ordered Ta1.25Nb0.75Pt [I4mm]; mBEEF; electronic density of states near the Fermi level (within about 0.4 eV): 0.738 states/eV per atom
RbPtO6I [P312], -1.6% biaxial strain in the (11-20) plane; HSE06; calculated bandgap energy: 3.88 eV
VRu2Si [Fm-3m], at 5 GPa; PBEsol+DMFT (remark: not the ground state); long-time d-shell moment in the paramagnet (maximum over sites): 0.705 μB; maximum short-time (τ = 0) d-shell moment: 1.906 μB; ratio of the quasiparticle effective mass to the band mass: 1.675
molybdenum boride Mo3B4 [Immm]; LDA; electronic density of states near the Fermi level (within about 0.2 eV): 0.448 states/eV per atom
aluminum tungsten oxide Al2WO6 [P-31m], P = 2.5 GPa; B3PW91; calculated smallest direct gap: 4.606 eV
InScO2 [R-3m]; PBEsol; electronic density of states near the Fermi level (within about 0.2 eV): 0.254 states/eV per atom; Fermi velocity averaged over the Fermi surface: 3.996 10⁵ m/s
In4NAs2Bi [P3m1]; PBEsol; electronic density of states near the Fermi level (within about 0.2 eV): 0.223 states/eV per atom; Hill shear modulus: 14.70 GPa; VRH Young's modulus: 40.36 GPa; elastic stiffness c11: 74.54 GPa; elastic stiffness c12: 41.59 GPa; elastic stiffness c13: 36.69 GPa
LiSiNO [Pmmn]; RS-DDH; calculated smallest direct gap: 6.449 eV